Simulation summary

Task: estimate the HSE06 hybrid DFT result for the fluorine–hafnium complex (FO–HfY) in bixbyite yttrium(III) oxide (q = -2, S = 1, 6-coordinate Y site, mean Y–O distance 2.28 Å, near-C1 symmetry).
Answer: total spin population on the F atoms 0.02 electrons, total spin population on the Hf atoms 0.14 electrons, total spin population on the O atoms 0.72 electrons and total spin population on the Y atoms 1.12 electrons

Q: What does HSE06 hybrid DFT give for F on O's site next to interstitial H in MgO (Fm-3m) (charge +1, spin 1/2, about C3v symmetry) (remark: this charge is never the stable one)?
A: The total spin population on the F atoms is 0.05 electrons, the total spin population on the H atoms is 0.51 electrons, the total spin population on the Mg atoms is 0.03 electrons and the total spin population on the O atoms is 0.41 electrons.

Q: What does HSE06 hybrid DFT give for the fluorine–lanthanum complex (FO–LaHf) in hafnium zirconate (HfZrO4) (Pc, #7) (polar orthorhombic phase, alternating Hf/Zr (001) layers, charge state -1, S = 1/2, O site coordinated by 1 Hf and 2 Zr (average distance 2.11 Å), approximately C1 symmetry)?
A: The total spin population on the F atoms is 0.01 electrons, the total spin population on the Hf atoms is 0.14 electrons, the total spin population on the La atoms is 0.00 electrons, the total spin population on the O atoms is 0.31 electrons and the total spin population on the Zr atoms is 0.53 electrons.

Task: estimate the DD-PBE0 on HSE06 geometries result for the fluorine–zirconium complex (FO–ZrHf) in hafnium dioxide (HfO2) (Pca2_1, #29) (charge state 0, total spin 1/2, O site with CN = 3 (avg. O–Hf 2.10 Å), point group ≈ C1) (remark: the electron may be partly the host's own).
Answer: total spin population on the F atoms 0.02 electrons, total spin population on the Hf atoms 0.20 electrons, total spin population on the O atoms 0.28 electrons and total spin population on the Zr atoms 0.50 electrons

Task: estimate the HSE06 hybrid DFT result for F on O's site next to S on O's site in alpha-quartz SiO2 (P3221) (charge 0, spin 1/2, about C1 symmetry) (remark: this charge is never the stable one).
Answer: total spin population on the F atoms 0.00 electrons, total spin population on the O atoms 0.26 electrons, total spin population on the S atoms 0.13 electrons and total spin population on the Si atoms 0.60 electrons

Task: estimate the HSE06 hybrid DFT result for the fluorine–magnesium complex (FN–MgGa) in wurtzite gallium(III) nitride (P6_3mc, #186) (0 charge state, S = 1/2, symmetry close to C1) (remark: this charge is never the stable one).
Answer: total spin population on the F atoms 0.13 electrons, total spin population on the Ga atoms 0.50 electrons, total spin population on the Mg atoms 0.03 electrons and total spin population on the N atoms 0.34 electrons

Task: estimate the HSE06 hybrid DFT result for the fluorine–phosphorus complex (FO–PSi) in zircon-type ZrSiO4 (+1 charge state, S = 1/2, symmetry close to Cs) (remark: this charge is never the stable one).
Answer: total spin population on the F atoms 0.00 electrons, total spin population on the O atoms 0.45 electrons, total spin population on the P atoms 0.50 electrons, total spin population on the Si atoms 0.02 electrons and total spin population on the Zr atoms 0.03 electrons

Q: What does HSE06 hybrid DFT give for the niobium–fluorine complex (Nb(Zr)–F(i)) in monoclinic zirconium oxide (P2_1/c, #14) (+1 charge state, S = 1/2, symmetry close to C1) (remark: a lower, rearranged state exists)?
A: The total spin population on the F atoms is 0.09 electrons, the total spin population on the Nb atoms is 0.00 electrons, the total spin population on the O atoms is 0.94 electrons and the total spin population on the Zr atoms is -0.03 electrons.

Task: estimate the r2SCAN on HSE06 geometries result for the fluorine–vacancy complex (FO–VO) in A-type lanthanum(III) oxide (-2 charge state, S = 3/2, on a 6-fold coordinated O site (mean O–La distance 2.73 Å) and a 4-fold one (mean O–La distance 2.39 Å), near-Cs symmetry) (remark: the ground state is unsure).
Answer: total spin population on the F atoms 0.07 electrons, total spin population on the La atoms 1.93 electrons and total spin population on the O atoms 1.00 electrons